{"formula": "short-circuited W(110)/Hf0.5Zr0.5O2(001)/W(110) capacitor with a polar Pca2_1 film", "case": "8 cation planes thick, ordered alloy, bcc W strained to fit the film, abrupt single-domain model, polarization counted from cubic fluorite, with W in place of all the outermost cations and 1 O added for each outermost cation at its top interface, polarized toward the top interface", "xc": "TASK on r²SCAN+rVV10 geometries", "remark": "not checked against measurements", "change in electron barrier height at the top interface relative to the stoichiometric interface [eV]": -0.46}
{"formula": "short-circuited Mo(110)/Hf0.5Zr0.5O2(001)/Mo(110) capacitor with a polar Pca2_1 film", "case": "8 cation monolayers of ordered alloy, misfit taken up by straining the bcc Mo, abrupt interfaces, no domain walls, 1/2 ML of H added at the top interface (ML = one per outermost cation), downward polarization referred to cubic fluorite", "xc": "r²SCAN+rVV10", "remark": "not checked against measurements", "change in electron barrier height at the top interface relative to the stoichiometric interface [eV]": -0.06}
{"formula": "parallel-plate capacitor of wurtzite-type Al0.67Sc0.33N(0001) with both Pt(111) plates grounded", "case": "8 cation planes thick, ordered alloy with zigzag chains of the rarer cation, fcc Pt strained to fit the film, abrupt single-domain model, with Si in place of all the outermost cations at its top interface, polarized toward the top interface", "xc": "r²SCAN+rVV10", "remark": "not checked against measurements; an electrode reconstructed", "change in electron barrier height at the top interface relative to the stoichiometric interface [eV]": 0.22}
{"formula": "short-circuited Ru(0001)/Hf0.5Zr0.5O2(111)/Ru(0001) capacitor with a polar Pca2_1 film", "case": "d = 6 cation planes, ordered cation sublattice, hcp Ru strained to be commensurate with the film, one domain, abrupt junctions, P referred to cubic fluorite, added N to outermost cation ratio of 1/2 at the top junction, P↓ (away from the top)", "xc": "TASK on r²SCAN+rVV10 geometries", "remark": "not checked against measurements", "change in electron barrier height at the top interface relative to the stoichiometric interface [eV]": 0.34}
{"formula": "SrRuO3/t-BaTiO3 (P4mm)/SrRuO3 (001) junction with RuO2-terminated electrodes at zero bias (short circuit)", "case": "17 cation planes thick, ending in BaO, cubic perovskite SrRuO3 strained to fit the film, abrupt single-domain model, with Ca in place of all the outermost cations at its top interface, polarized toward the top interface", "xc": "PBEsol on r²SCAN+rVV10 geometries", "remark": "not checked against measurements; sensitive to spin; a band edge may be pinned at the Fermi level; sensitive to spin in the reference capacitor", "change in electron barrier height at the top interface relative to the stoichiometric interface [eV]": 0.06}
{"formula": "orthorhombic (Pca2_1) Hf0.5Zr0.5O2(001) ferroelectric capacitor with Ti-terminated TiN(111) electrodes at zero bias", "case": "8 cation planes thick, ordered alloy, rock-salt TiN strained to fit the film, abrupt single-domain model, polarization counted from cubic fluorite, with 1/6 O removed for each outermost cation at its top interface, polarized away from the top interface", "xc": "r²SCAN+rVV10", "remark": "not checked against measurements; the film became distorted at an interface; the reference film became distorted at an interface", "change in electron barrier height at the top interface relative to the stoichiometric interface [eV]": -0.03}